Calculations on a BaTiO₃-based perovskite alloy with 1 Y on the Ti sublattice and 1 F on the O sublattice per 8 formula units (lowest-energy configuration found, zero stress, space group P1, pseudocubic axes a ≤ b ≤ c, single-domain response at 0 K and constant strain) with PBEsol (remark: the same calculation in r2SCAN+rVV10 missed its lab check; the cell is polar, so this may be a frozen ferroelectric's response) yield a lowest principal static permittivity of 25.3.

Calculations on perovskite-phase BaZrO₃ with 1 indium and 1 niobium co-substituted for zirconium in every 8 formula units (minimum-energy arrangement found, unstressed, SG P-1, axes of the pseudocubic cell labeled a ≤ b ≤ c, single domain, T = 0 K, fixed strain) with r²SCAN+rVV10 with PBEsol's Born charges and ε∞ (remark: this method missed its lab check; its symmetry isn't settled) yield a lowest principal static permittivity of 44.5, a middle principal static permittivity of 69.8 and a highest principal static permittivity of 71.6.

With PBEsol, we obtain for rutile TiO2 with 3 P for Ti and 1 Li for Ti in 16 formula units (lowest arrangement found, stress-free, space group P1, the ideal rutile cell's axes a ≤ b, single domain at 0 K and fixed strain) (remark: the same calculation in r2SCAN+rVV10 missed its lab check; the rutile cell can't hold a distortion that may lower it; the cell is polar, so this may be a frozen ferroelectric's response; undoped rutile TiO2 comes out much too soft) a lowest principal static permittivity of 24.4, a middle principal static permittivity of 40.1 and a highest principal static permittivity of 52.5.

With PBEsol, we obtain for halite-structure MgO with 2 Nb plus 6 Li on the Mg sublattice, 16 formula units per cell (lowest arrangement found, stress-free, space group Fmmm, pseudocubic axes a ≤ b ≤ c, single domain at 0 K and fixed strain) (remark: the same calculation in r2SCAN+rVV10 missed its lab check; r2SCAN+rVV10 misses the rise in permittivity seen in real (Be,Mg)O films) a lowest principal static permittivity of 14.7, a middle principal static permittivity of 15.6 and a highest principal static permittivity of 17.1.

Calculations on a (100) superlattice of anatase TiO2 and SiO2 (2 and 1 cation planes in turn, stress-free, space group P1, the ideal anatase cell's axes, single domain at 0 K and fixed strain) with LDA (remark: the same calculation in r2SCAN+rVV10 missed its lab check) yield a lowest principal static permittivity of 20.1, a middle principal static permittivity of 25.9 and a highest principal static permittivity of 32.4.

Calculations on rutile TiO2 with 1 In for Ti and 1 P for Ti in 16 formula units (lowest arrangement found, stress-free, space group Cm, the ideal rutile cell's axes a ≤ b, single domain at 0 K and fixed strain) with LDA (remark: the same calculation in r2SCAN+rVV10 missed its lab check; the cell is polar, so this may be a frozen ferroelectric's response; undoped rutile TiO2 comes out much too soft) yield a lowest principal static permittivity of 99.0, a middle principal static permittivity of 138 and a highest principal static permittivity of 214.

Calculations on a rutile TiO₂ supercell (16 formula units) with 2 Y and 1 W substituting for Ti atoms (lowest in energy of the configurations sampled, zero-stress P1 structure, undistorted rutile axes a ≤ b, monodomain at 0 K with strain held fixed) with r²SCAN+rVV10 with PBEsol's Born charges and ε∞ (remark: this method missed its lab check; the rutile cell can't hold a distortion that may lower it; the cell is polar, so this may be a frozen ferroelectric's response; undoped rutile TiO2 comes out much too soft) yield a lowest principal static permittivity of 96.2, a middle principal static permittivity of 152 and a highest principal static permittivity of 242.

Calculations on anatase TiO2 with 1 In for Ti and 1 Sb for Ti in 16 formula units (lowest arrangement found, stress-free, space group P1, the ideal anatase cell's axes a ≤ b, single domain at 0 K and fixed strain) with PBEsol (remark: the same calculation in r2SCAN+rVV10 missed its lab check; functionals disagree on whether it's polar; the cell is polar, so this may be a frozen ferroelectric's response) yield a lowest principal static permittivity of 25.6, a middle principal static permittivity of 61.3 and a highest principal static permittivity of 66.3.